First-principles data

clean molybdenum (110) surface, ordered monolayer of the sulfonic acid C12H26O3S (R-SO3H → RSO3* + ½ H2, R = dodecyl), grafting density 3.58 molecules/nm², 1 per simulation cell
functional: optB88-vdW on rev-vdW-DF2 geometries
remark: not checked against measurements
reaction energy per molecule relative to the uncoated surface and gas-phase molecules (negative = favorable): -3.87 eV

clean ruthenium (0001) surface, ordered monolayer of the carboxylic acid C11H5F17O2 (R-COOH → RCOO* + ½ H2, R = 1H,1H,2H,2H-perfluorodecyl), grafting density 2.27 molecules/nm², 1 per simulation cell
functional: rev-vdW-DF2
remark: not checked against measurements
reaction energy per molecule relative to the uncoated surface and gas-phase molecules (negative = favorable): -1.83 eV
reaction energy per unit area relative to the uncoated surface and gas-phase molecules (negative = favorable): -4.1 eV/nm²
work function of the bare surface: 5.34 eV

pristine (111) face of Cu2O, ordered monolayer of the thiol C2H6S (R-SH → RS* + H*, R = ethyl, H* on a surface anion), grafting density 4.84 molecules/nm², 3 per simulation cell
functional: BEEF-vdW on rev-vdW-DF2 geometries
remark: not checked against measurements; a non-stoichiometric surface may be more stable; the molecules pull a cation off the surface, and may etch it
reaction energy per molecule relative to the uncoated surface and gas-phase molecules (negative = favorable): -1.55 eV

hydroxyl-terminated α-Al2O3(0001) (bridging OH, 15.3 nm⁻²), ordered monolayer of the silanetriol C10H7F17O3Si (O-H* + R-Si(OH)3 → O-Si(OH)2R* + H2O, R = 1H,1H,2H,2H-perfluorodecyl), grafting density 3.41 molecules/nm², 2 per simulation cell
functional: optB88-vdW on rev-vdW-DF2 geometries
remark: not checked against measurements; the silanes aren't cross-linked
reaction energy per molecule relative to the uncoated surface and gas-phase molecules (negative = favorable): -1.57 eV

clean copper (111) surface, ordered monolayer of C6H6O (R-OH → RO* + ½ H2, R = phenyl), grafting density 4.55 molecules/nm², 2 per simulation cell
functional: rev-vdW-DF2
remark: not checked against measurements
reaction energy per molecule relative to the uncoated surface and gas-phase molecules (negative = favorable): -0.55 eV
reaction energy per unit area relative to the uncoated surface and gas-phase molecules (negative = favorable): -2.5 eV/nm²
work function of the bare surface: 5.07 eV

unmodified HfO2(-111) in the monoclinic phase, ordered monolayer of the carboxylic acid C13H23F3O2 (R-COOH → RCOO* + H*, R = 12,12,12-trifluorododecyl, H* on a surface anion), grafting density 4.58 molecules/nm², 2 per simulation cell
functional: rev-vdW-DF2
remark: not checked against measurements
reaction energy per molecule relative to the uncoated surface and gas-phase molecules (negative = favorable): -2.75 eV
reaction energy per unit area relative to the uncoated surface and gas-phase molecules (negative = favorable): -12.6 eV/nm²

clean tungsten (110) surface, ordered monolayer of the phosphonic acid C6H7O3P (R-PO(OH)2 → RPO3H* + ½ H2, R = phenyl), grafting density 4.04 molecules/nm², 2 per simulation cell
functional: optB88-vdW on rev-vdW-DF2 geometries
remark: not checked against measurements
reaction energy per molecule relative to the uncoated surface and gas-phase molecules (negative = favorable): -3.25 eV